When the fifth transition state in the aqueous oxidation of the Ge-Te bond of GeH2(OH)-TeGeH3 (a cluster model of GeTe) by H2O2 (3 further explicit waters, etchant at 1 mol/L, multistep oxidation; at this point: Ge-O forms, Ge-Te breaks and Te-O breaks) is calculated with ωB97M-V/SMD//B3LYP-D4, the Ge(central)–Te(leaving) Wiberg index is 0.74, the charge of the central Ge in Knizia's intrinsic atomic orbital scheme is 0.86 e, the q_IAO(leaving Te) is 0.81 e and the Wiberg bond index (WBI) for the incipient Ge–O bond is 0.35.

We ran ωB97M-V/SMD//B3LYP-D4 on the transition state in the aqueous cleavage of the Ge-Te bond of GeH2(OH)-TeGeH3 (a cluster model of GeTe) by OH⁻ (3 further explicit waters, etchant at 1 mol/L, direct path with no adduct; at this point: Ge-O forms and Ge-Te breaks) and found that its Ge(central)–Te(leaving) Wiberg index is 0.90, its charge of the central Ge in Knizia's intrinsic atomic orbital scheme is 0.78 e, its q_IAO(leaving Te) is -0.28 e and its Wiberg bond index (WBI) for the incipient Ge–O bond is 0.13.

When the transition state in the aqueous cleavage of the Ge-Te bond of GeH2(OH)-TeGeH3 (a cluster model of GeTe) by H3PO4 (3 further explicit waters, etchant at 1 mol/L, direct path with no adduct; at this point: Ge-O forms and Ge-Te breaks) is calculated with ωB97M-V/SMD//B3LYP-D4 (remark: the vibrations don't confirm a saddle), the Ge(central)–Te(leaving) Wiberg index is 0.10, the charge of the central Ge in Knizia's intrinsic atomic orbital scheme is 1.16 e, the q_IAO(leaving Te) is -0.77 e and the Wiberg bond index (WBI) for the incipient Ge–O bond is 0.62.